| Formula | Space group | Case | Method | Result |
|---|---|---|---|---|
| Pb₂SSe(112̄0) surface | R3̄m, no. 166 | 6.5 Å film | PET-OMAD-S (machine-learned potential) | surface formation energy 0.63 J m-2 |
| BaO₆SrTiZr | F4̄3m, no. 216 | - | PBEsol | θD from elastic constants 583.8 K |